We ran HSE06-D3(BJ)//r²SCAN+rVV10 on the ligand transfer F* + SiCl2(CH3)2 → Cl* + SiFCl(CH3)2, which hands Cl to a top Hf atom (originally bonded to 6 F) on (1̄11) facet of HfF₄ (1.78 nm^2 surface supercell) (remark: not checked against measurements) and found that its energy of the most strongly bound state found (relative to the separated reactants) is -0.96 eV and its reaction energy (from the most strongly bound state found to the separated products) is 0.71 eV. We ran optB88-vdW//rev-vdW-DF2 on SiH₂CH₃ adsorbed on the PF₃-precovered Si-terminated Mo₃Si(110) surface (3.7 PF₃/nm²) (cell cross-section 1.35 nm^2) (remark: the same calculation in rev-vdW-DF2 missed its lab check on clean surfaces; the layer rearranges into a higher form than its reference, and a lower one may exist) and found that its formation energy (against CH4(g), SiH4(g) and H2(g)) is -0.52 eV and its change in adsorption energy from the clean surface (positive if weaker) is 0.38 eV. We ran r²SCAN on an In atom (neighbours O at 2.07, 2.11, 2.12, 2.16 and 2.19 Å; nearest metal Zn at 3.05 Å) in amorphous 1:1:4 indium-gallium-zinc oxide (no defects, quench #5) (remark: not checked against measurements; a learned potential made the glass) and found that its initial-state In 1s binding-energy shift (relative to its element's mean in the defect-free film) is -0.17 eV. We ran transition-state theory on RPBE//r²SCAN+rVV10 on the etch step Cl2(g) → Cl (on 1 In and 1 O) + Cl (on 2 In), with the surface's In-O parted (Cl2 breaking its Cl-Cl bond) on bare (111) surface of cubic bixbyite In₂O₃ (supercell cross-section 1.78 nm²) (remark: not checked against measurements; a barrierless path may exist; a lower path may exist) and found that its log10 of the rate of crossing the barrier in s⁻¹ (from the gas at 1 Torr, per free site, 250 °C) is -1.6 and its log10 of the rate of crossing the barrier in s⁻¹ (from the gas at 1 Torr, per free site, 600 °C) is -0.1. We ran r²SCAN on non-polar orthorhombic (Pbcn) HfO2 with S on 6.25% of the anion sites (relaxed lattice, Hf₃₂O₆₀S₄ simulation cell) (remark: not checked against measurements) and found that its energy relative to the polar Pca21 phase is -34.5 meV per formula unit. When Ir on Zn's site in MgZnO2 (space group Pmc21) (an ordered alloy) is calculated with r²SCAN (remark: this charge state isn't settled), the Bader charge of the Ir atom (defect charge -1) is 0.27 e. When the reaction Cu(hfac)(vtms)(g) + 1/2 AlH3(N(CH3)3)(g) → Cu(s) + 1/2 AlH2(hfac)(g) + 1/2 Hhfac(g) + vtms(g) + 1/2 N(CH3)3(g) (Hhfac: hexafluoroacetylacetone (enol), hfac: hexafluoroacetylacetonate, vtms: vinyltrimethylsilane, SiC5H12) is calculated with r²SCAN+rVV10//rev-vdW-DF2 (remark: this method missed its lab check, putting depositions too far uphill), the electronic reaction energy is -0.47 eV, the reaction free energy with each gas at 1 bar (200 °C) is -1.33 eV, the reaction free energy with each gas at 1 bar (300 °C) is -1.50 eV and the reaction free energy with each gas at 1 bar (400 °C) is -1.67 eV. We ran HSE on Pt on Al's site in alpha-Al2O3 (space group R-3c) (charge -2, spin 1/2, about C1 symmetry, nucleus: O with 3 Al at 1.81 to 1.84 Å and 1 Pt at 2.01 Å, 2.01 Å from the atom with the most spin) (remark: this charge is never the stable one) and found that its net p spin on the atom (in its PAW sphere) is 0.026 electrons. When the reaction N-H* + FeCp2 → N-Fe(C5H5)* + CpH (first ligand exchange) on (0001) surface of β-Si₃N₄ covered by 6.0 NH₂ and 6.0 NH per nm² (periodic surface cell, 1.50 nm²) is calculated with rev-vdW-DF2//r²SCAN+rVV10 (remark: r2SCAN+rVV10 missed its lab check on barriers; a spin crossing wasn't calculated; its electronic state is in doubt), the activation barrier (from the adsorbed state) is 3.21 eV, the transition-state energy (relative to the separated reactants) is 2.75 eV, the reverse barrier (from the adsorbed products) is 1.38 eV and the overall barrier (largest rise from any state to a later one, desorption included) is 3.21 eV. We ran r²SCAN on an O atom (bonded to 3 In; 2.89 Å from the defect) at an O vacancy with two H 2.1 and 4.1 Å away (charge +2; as one H on metal and a hydroxyl; the missing O was bonded to 1 In and 2 Ga; the metals nearest to the vacant site are Ga at 2.4 Å, In at 2.5 Å, Ga at 2.6 Å, In at 3.2 Å and In at 3.3 Å) in amorphous 3:2:1 indium-gallium-zinc oxide (remark: not checked against measurements; a learned potential made the glass; without the cell's charged background, about 0.2 eV higher per unit of positive charge; with the core hole its sign may differ) and found that its initial-state O 1s binding-energy shift (relative to its element's mean in the defect-free film) is 0.17 eV and its initial-state O 1s binding-energy shift (relative to the same atom without the defect) is 0.14 eV. We ran rev-vdW-DF2 on CH2C(CH2)NH2 adsorbed on Ni/Si-terminated NiSi(010) (axes b < a < c) and found that its shortest bond from adsorbate C to surface Si is 2.00 Å, its longest C-C bond length within the adsorbate is 1.46 Å and its C-N bond length within the adsorbate is 1.33 Å. We ran PBEsol on HSE06 geometries on Rh on Zn's site in wurtzite ZnO (space group P63mc) (charge +2, spin 1/2, about Cs symmetry, nucleus: O with 1 Rh at 1.89 Å and 3 Zn at 2.06 to 2.11 Å, 1.89 Å from the atom with the most spin) and found that its isotropic ¹⁷O hyperfine coupling a is -6.32 MHz, its axial ¹⁷O hyperfine coupling b (A∥ = a + 2b) is -15.1 MHz, its quadrupole coupling eQVzz/h of ¹⁷O is -7.03 MHz and its net spin on the atom (in its Voronoi cell) is 0.090 electrons. We ran DD-r²SCAN on W on Hf's site next to interstitial H in HfZrO4 (space group Pc) (net spin 2 μB at charge -1 and 1 μB at charge -2, in a metastable form at charge -2) and found that its mass-weighted displacement ΔQ between the charge states (-1/-2) is 5.04 amu^½ Å and its largest displacement of an atom between the charge states (-1/-2) is 0.25 Å. We ran RPBE//rev-vdW-DF2 on HCOOH* → HCOO* + H* on Ru(0001) at an hfac precoverage of 1.3 nm⁻² (1.59 nm² cell, hfac: hexafluoroacetylacetonate) (remark: the clean surface's cell may differ in width) and found that its energy of the transition state less that on the clean surface, both relative to the gas is 0.05 eV. When H diffusion along the Σ11 (332)[1-10] symmetric tilt grain boundary in bcc Mo is calculated with r²SCAN (remark: this method missed its lab check), the migration barrier of the interstitial H (along [1-10]) is 0.77 eV and the migration barrier of the interstitial H (along [11-3]) is 0.28 eV. When the recoil ejection of Ga from the surface of clean GaP(110) surface (Ga bonded to 3 P atoms of the slab and 0.60 Å lower than the highest atom, initial velocity along the outward normal, 1.25 nm² supercell, T = 0 K) is calculated with r²SCAN+rVV10 on r²SCAN geometries (remark: not checked against measurements), the frozen-atom removal energy (to take neutral Ga far away with every atom frozen) is 6.54 eV. We ran PBEsol ΔSCF on HSE06 geometries on a Ge atom (bonded to 3 Si at 2.39 to 2.47 Å; 2.1 Å from the defect's centre; 7.4 Å into the Si0.75Ge0.25 from the interface) at a Ge vacancy (charge -1; spin moment 1 μB; 6.3 Å into the Si0.75Ge0.25 from the interface) in a stack of SiO2 on Si0.75Ge0.25(001) strained to Si (remark: atoms' shifts narrowly missed their lab check; one small model of the interface; the alloy is an ordered stand-in; the mean of any spin-split line) and found that its core-level Ge 2p binding-energy shift (relative to the same atom without the defect) is -0.75 eV. We ran LAK on r²SCAN geometries on an O atom (bonded to 3 Ga; to 2 Ga and 1 Zn without the defect; 2.77 Å from the defect) at interstitial H (charge +1; as a hydroxyl; nearest metals Ga at 2.4 Å, Ga at 2.5 Å, Zn at 2.5 Å, Ga at 2.6 Å and Ga at 3.4 Å) in gallium zinc oxide (amorphous, 2 Ga per 1 Zn) (remark: such values missed their lab check; a learned potential made the glass; includes a lasting rearrangement of the glass) and found that its quadrupole coupling C_Q of ¹⁷O is 5.47 MHz. When TS2 for Si–N bond cleavage in SiH(OH)₂–NHSiH₃ (silicon nitride cluster model) by H₂F₃⁻ in water (3 further explicit waters, etchant at 1 mol/L, associative path; at this point: Si-N breaks) is calculated with B3LYP-D4/C-PCM, the Si-N distance (bond to the leaving group) is 2.384 Å and the magnitude of the imaginary frequency is 119 cm-1. When an O atom (bonded to 3 In; 3.39 Å from the defect) at interstitial H (charge -1; as H on metal; nearest metals Ga at 1.6 Å, In at 2.3 Å, In at 3.0 Å, Ga at 3.4 Å and In at 3.5 Å) in indium gallium oxide (amorphous, 3 In per 1 Ga) is calculated with HSE06 on r²SCAN geometries (remark: such values missed their lab check; a learned potential made the glass; usually not the lowest form at this charge; includes a lasting rearrangement of the glass), the quadrupole coupling C_Q of ¹⁷O is 3.91 MHz. We ran r²SCAN on copper on the indium site at the undissociated screw dislocation in cubic InP (indium phosphide) (space group F4̄3m) (Burgers vector 1/2⟨110⟩, line along ⟨110⟩, core structure: glide set, reconstructed with a double period, one defect per 16.7 Å of line) (remark: this method missed its lab check in Si) and found that its binding energy to the dislocation (positive if they attract, Fermi level 0.25 eV above the valence band) is 1.57 eV and its binding energy to the dislocation (positive if they attract, Fermi level 0.93 eV above the valence band) is 0.47 eV. When N-site S neighboring a N vacancy in wurtzite GaN (space group P6₃mc) (lowest-energy configuration for each charge state) is calculated with r²SCAN (remark: not checked against measurements), the lowest principal value of the elastic dipole (positive if it expands the crystal) (charge +1, Fermi level at the valence band top) is 9.5 eV, the middle principal value of the elastic dipole (positive if it expands the crystal) (charge +1, Fermi level at the valence band top) is 12.0 eV and the highest principal value of the elastic dipole (positive if it expands the crystal) (charge +1, Fermi level at the valence band top) is 19.6 eV. When bulk SiGe (F-43m) in which 3.12% of the germanium sites are occupied by vanadium (impurity density 7.3×10²⁰ cm⁻³) (ordered alloy, periodic dopants in charge state q = 0, undoped lattice parameters from r2SCAN, w/o SOC) is calculated with TASK on r²SCAN geometries (remark: not checked against measurements), the mean energy of the minority-spin V d level in the conduction band (above the valence band edge) is 2.36 eV, the bottom of the minority-spin V d level in the conduction band (above the valence band edge) is 1.83 eV, the top of the minority-spin V d level in the conduction band (above the valence band edge) is 2.70 eV, the filling of the minority-spin V d level in the conduction band is 0.0 % and the share on V of the minority-spin V d level in the conduction band is 29 %. We ran HSE on I on S's site in 3R-MoS2 (space group R3m) (on the 3a site with 3 Mo neighbours at a mean 2.40 Å) (remark: a charge may not be stable; this method missed its lab check) and found that its lowest stable charge is -1 e. We ran r²SCAN on interstitial H near the interface of ZrO2/SiO2 on Si(001) (0.7 Å into the amorphous SiO2 from interface 1, the upper (001) face of Si against SiO2, bonded to 2 Si at charge +1, bonded to 1 Zr at charge -1, Fermi level at the VBM of Si, against H2 molecules) (remark: one site in one model; its depth differs with its charge; not checked against measurements) and found that its formation energy (charge +1) is 0.72 eV and its formation energy (charge -1) is 0.48 eV. When the reaction O-AlEt2* + O3 → O-AlEt(CH2CH2-OOOH)* (oxidant's insertion; following O-H* + AlEt3 → O-AlEt2* + C2H6; the grafted Al is bonded to one O and one OH of the surface) on α-cristobalite SiO2(101) with 4.9 single silanols per nm² (1.63 nm² cell) is calculated with rev-vdW-DF2//r²SCAN+rVV10 (remark: not checked against measurements; a higher saddle may lie on the way; a lower path may exist; a spin crossing wasn't calculated; one determinant describes ozone poorly), the transition-state energy (relative to the separated reactants) is -0.58 eV and the reverse barrier (from an intermediate) is 1.65 eV. We ran r²SCAN+rVV10 on an isolated slab with 5 metal-atom layers built from bulk ferroelectric Pca21 HfO₂ in the (111) orientation (polar axis along c, 3 HCl adsorbed on each surface per 45 Å² cell) (remark: not checked against measurements; sensitive to the arrangement of H) and found that its vacuum level at the polarization's positive face minus that at its negative face is -2.31 eV and its change in ionisation energy from the bare film (from the bulk band edge, mean of both faces) is 0.65 eV. We ran RPBE on interstitial He at the 1/2⟨110⟩ edge dislocation in Ni (space group Fm-3m) (Burgers vector 1/2⟨110⟩, line along ⟨112⟩, glide plane (111), one defect per 8.7 Å of line) and found that its distance from He to its nearest atom (in the bulk) is 1.79 Å, its Löwdin charge of He (in the bulk) is 0.12 e and its Hirshfeld moment of He (in the bulk) is 0.01 μB. When Tb-doped antipolar orthorhombic Pbca ZrO₂ with 6.25% Tb on the cation sites and 1.56% charge-compensating O vacancies on the O sites (relaxed lattice parameters and positions (zero stress), one Zr₃₀Tb₂O₆₃ SQS, no configurational averaging) is calculated with r²SCAN+rVV10, the mean Bader charge of Tb is 2.19 e, the mean Bader charge of Zr is 2.69 e and the mean Bader charge of O is -1.35 e. We ran rev-vdW-DF2 on gaseous TiC17H35NO5 in the saturated vapor over solid Ti2(C8H14NO2)2(OiPr)6 (C8H14NO2 has SMILES COCCN=C(C)C=C(C)[O-]) (molecular solid, space group P1̄, 1 formula unit in the primitive cell, assumed isostructural with the zirconium analog) (remark: this method missed its lab check on differences between like compounds; melting and decomposition are ignored; this method overstates metal-organics' vapor pressures, on average over tenfold; a very soft mode may overstate the entropy and pressure; this functional's sublimation energies depend on the pseudopotentials) and found that its mole fraction (at the temperature where the vapor pressure is 1 Torr) is 1. When Si-N bond breaking by acid hydrolysis (H₃O⁺ in water, Si3N4 cluster model SiF₃-NHSiH₃) (cluster-continuum, 1 added explicit waters, etchant at 1 M, addition–elimination via an adduct) is calculated with LC-ωPBE-D3(BJ)/SMD//B3LYP-D4 (remark: this method missed its lab check; with so few waters the barrier may be far off; ωB97M-V's Si-N barriers are far below those from measured etch rates), the Gibbs energy barrier at 25 °C (largest rise from the reactants or any minimum reached first) is 56.7 kJ/mol and the log10 of the Eyring rate per bond in s⁻¹ (25 °C, 1 mol/L of etchant) is 2.9. When ZrO2 (space group Pca21) (polar orthorhombic structure, axes b < c < a, in shear on (110) along [001], other stresses relaxed) is calculated with RPBE (remark: not checked against measurements; the functionals may not fail in the same way; the crystal gives way abruptly), the engineering shear strain at the peak stress is 3.5 %.